{"compound": "(1 0 0) tetragonal ZrS surface", "space_group": "P4/nmm, no. 129", "system": "8.9-Å-thick slab", "method": "r2SCAN", "surface formation energy [J/m²]": 1.31}
{"compound": "(1 0 0) orthorhombic In₃B₂PAs₄ surface", "space_group": "Imm2, no. 44", "system": "3.8-Å-thick slab", "method": "HSE06", "remark": "doubtful: it includes the strain energy of another functional's geometry", "surface formation energy [J/m²]": 0.37}
{"compound": "FrK2H3", "space_group": "P-3m1", "system": "(11-20) surface, 4.1 Å film", "method": "r2SCAN", "surface formation energy [J/m²]": 0.21}
{"compound": "(0 0 1) tetragonal YNi₂Zn₄ surface", "space_group": "P4₂/mnm, no. 136", "system": "10.1-Å-thick slab", "method": "optPBE-vdW", "remark": "doubtful: it includes the strain energy of another functional's geometry", "surface formation energy [J/m²]": 1.39}
{"compound": "(101̄0) hexagonal RhNiP surface", "space_group": "P6̄2m, no. 189", "system": "15.3-Å-thick slab", "method": "optB88-vdW", "remark": "doubtful: it includes the strain energy of another functional's geometry", "surface formation energy [J/m²]": 1.64}
{"compound": "(0 0 1) orthorhombic BaPdZn₂ surface", "space_group": "Cmcm, no. 63", "system": "11.3-Å-thick slab", "method": "PBEsol", "surface formation energy [J/m²]": 0.80}
{"compound": "(0 0 1) orthorhombic Nb₂B₃ surface", "space_group": "Cmcm, no. 63", "system": "4.7-Å-thick slab", "method": "vdW-DF-C09", "remark": "doubtful: it includes the strain energy of another functional's geometry", "surface formation energy [J/m²]": 3.77}
{"compound": "(1 1 0) cubic CrRuIrGa surface", "space_group": "F4̄3m, no. 216", "system": "4.2-Å-thick slab", "method": "r2SCAN", "remark": "not the ground state; doubtful", "surface formation energy [J/m²]": 2.26}
{"compound": "(112̄0) hexagonal Sr₃NBi surface", "space_group": "P6₃/mmc, no. 194", "system": "10.9-Å-thick slab", "method": "PBEsol+D3(BJ)", "remark": "doubtful: it includes the strain energy of another functional's geometry", "surface formation energy [J/m²]": 1.06}
{"compound": "(1 0 0) orthorhombic Ba₂AuSe surface", "space_group": "Cmcm, no. 63", "system": "11.3-Å-thick slab", "method": "vdW-DF3-opt2", "remark": "doubtful: it includes the strain energy of another functional's geometry", "surface formation energy [J/m²]": 0.68}
{"compound": "(1 0 1) tetragonal Nb₃B₂ surface", "space_group": "P4/mbm, no. 127", "system": "4.3-Å-thick slab", "method": "BEEF-vdW", "remark": "doubtful: it includes the strain energy of another functional's geometry", "surface formation energy [J/m²]": 3.38}
{"compound": "(101̄0) hexagonal Ca₆NiSb₂ surface", "space_group": "P6̄2m, no. 189", "system": "14.2-Å-thick slab", "method": "HSE06", "remark": "doubtful: it includes the strain energy of another functional's geometry", "surface formation energy [J/m²]": 0.51}